{"formula": "HfBe2", "sg": "P6/mmm", "xc": "r²SCAN", "states at the Fermi level [per eV per atom]": 0.49}